{"formula": "Hg2Cd5S7", "sg": "I-4m2", "xc": "PBEsol", "elastic Debye temperature [K]": 200.1}